DFT results

PBEsol + non-self-consistent spin-orbit coupling on rescaled r2SCAN geometries gives a self-supporting film (orientation (10-10), thickness 1.62 nm) of niobium disilicide (space group #180) (23 atomic planes, both surfaces truncated at the Si plane 0.66 Å above the next Si plane, current in the [0001] direction at 300 K) (remark: not checked against measurements) a ballistic conductance per unit width for a Fermi level shift of -0.2 eV of 4.68 G₀/nm, a ballistic conductance per unit width for a Fermi level shift of -0.1 eV of 4.56 G₀/nm, a ballistic conductance per unit width for a Fermi level shift of +0.1 eV of 5.13 G₀/nm and a ballistic conductance per unit width for a Fermi level shift of +0.2 eV of 4.43 G₀/nm.
r2SCAN meta-GGA predicts that a self-supporting film (orientation (10-10), thickness 1.78 nm) of ditantalum nitride (space group #164) (20 atomic planes, both surfaces truncated at the Ta plane 0.89 Å above the next Ta plane, current in the [0001] direction at 300 K) (remark: not checked against measurements; magnetic here, unlike the bulk, perhaps spuriously; functionals differ widely on its moments) has a ballistic Landauer conductance per width of 14.0 G₀/nm, a ballistic electrical conductance divided by cross-section area of 0.610 ×10¹⁵ S/m², a ratio of ballistic conductance per cross-sectional area to that of the bulk of 0.660, a conductivity relative to bulk at the same constant relaxation time of 0.388 and a proportion of the ballistic conductance G_bal in the spin channel with the higher transmission of 50 %.
PBEsol + non-self-consistent spin-orbit coupling on rescaled r2SCAN geometries gives a self-supporting film (orientation (111), thickness 1.78 nm) of osmium monosilicide (space group #221) (21 atomic layers thick, Si-terminated top and bottom, current in the [1-21] direction at 300 K) (remark: not checked against measurements) a ballistic conductance per unit width for a Fermi level shift of -0.2 eV of 11.4 G₀/nm, a ballistic conductance per unit width for a Fermi level shift of -0.1 eV of 10.4 G₀/nm, a ballistic conductance per unit width for a Fermi level shift of +0.1 eV of 6.93 G₀/nm and a ballistic conductance per unit width for a Fermi level shift of +0.2 eV of 7.18 G₀/nm.
PBEsol + non-self-consistent spin-orbit coupling on rescaled r2SCAN geometries gives a self-supporting film (orientation (100), thickness 0.9 nm) of hafnium nitride (space group #225) (4-monolayer film, J ∥ [011], 300 K) (remark: not checked against measurements) a ballistic Landauer conductance per width of 12.0 G₀/nm, a ballistic electrical conductance divided by cross-section area of 1.04 ×10¹⁵ S/m², a ratio of ballistic conductance per cross-sectional area to that of the bulk of 0.903 and a conductivity relative to bulk at the same constant relaxation time of 0.736.
PBEsol on rescaled r2SCAN geometries predicts that a self-supporting film (orientation (101), thickness 0.75 nm) of copper dialuminide (space group #140) (12-atomic-layer slab, both surfaces Al-terminated, unrelaxed spacing of 0.34 Å to the subsurface Cu layer, ordered F adlayer (4.3 atoms/nm²) on the top surface, T = 300 K, transport along [1-1-1]) (remark: not checked against measurements) has a ballistic conductance per unit width for a Fermi level shift of -0.2 eV of 5.06 G₀/nm, a ballistic conductance per unit width for a Fermi level shift of -0.1 eV of 5.39 G₀/nm, a ballistic conductance per unit width for a Fermi level shift of +0.1 eV of 4.97 G₀/nm and a ballistic conductance per unit width for a Fermi level shift of +0.2 eV of 4.33 G₀/nm.
r2SCAN meta-GGA gives a self-supporting film (orientation (001), thickness 0.59 nm) of tantalum arsenide (space group #109) (asymmetric slab of 4 atomic layers, ordered N adlayer (8.4 atoms/nm²) on the Ta-terminated top surface, 300 K, transport along the higher-conductivity in-plane <100> direction) (remark: not checked against measurements) a ballistic conductance per unit width for a Fermi level shift of -0.2 eV of 6.16 G₀/nm, a ballistic conductance per unit width for a Fermi level shift of -0.1 eV of 8.02 G₀/nm, a ballistic conductance per unit width for a Fermi level shift of +0.1 eV of 4.56 G₀/nm and a ballistic conductance per unit width for a Fermi level shift of +0.2 eV of 3.87 G₀/nm.
PBEsol + non-self-consistent spin-orbit coupling on rescaled r2SCAN geometries predicts that a self-supporting film (orientation (10-10), thickness 3.05 nm) of tantalum nitride (space group #187) (24 atomic layers thick, inequivalent surfaces, Ta termination on top, current in the [0001] direction at 300 K) (remark: not checked against measurements) has a ballistic conductance per unit width for a Fermi level shift of -0.2 eV of 10.9 G₀/nm, a ballistic conductance per unit width for a Fermi level shift of -0.1 eV of 10.3 G₀/nm, a ballistic conductance per unit width for a Fermi level shift of +0.1 eV of 5.56 G₀/nm and a ballistic conductance per unit width for a Fermi level shift of +0.2 eV of 4.74 G₀/nm.
RPBE on rescaled r2SCAN geometries gives a free-standing 2.4 nm thick (111) film of Al2Sc (space group Fd-3m) (21 atomic layers, both faces Al-terminated and cut 1.64 Å above the next Sc layer, 300 K, current along [1-21]) (remark: not checked against measurements) a ballistic Landauer conductance per width of 13.4 G₀/nm, a ballistic electrical conductance divided by cross-section area of 0.426 ×10¹⁵ S/m², a ratio of ballistic conductance per cross-sectional area to that of the bulk of 0.796 and a conductivity relative to bulk at the same constant relaxation time of 0.634.
RPBE on rescaled r2SCAN geometries predicts that a self-supporting film (orientation (0001), thickness 1.08 nm) of osmium (space group #194) (thickness: 5 atomic layers, top-side adsorbate: ordered F at 7.7 atoms/nm², temperature: 300 K, transport direction: [11-20]) (remark: not checked against measurements) has a ballistic conductance per unit width for a Fermi level shift of -0.2 eV of 14.9 G₀/nm, a ballistic conductance per unit width for a Fermi level shift of -0.1 eV of 14.7 G₀/nm, a ballistic conductance per unit width for a Fermi level shift of +0.1 eV of 16.6 G₀/nm and a ballistic conductance per unit width for a Fermi level shift of +0.2 eV of 17.2 G₀/nm.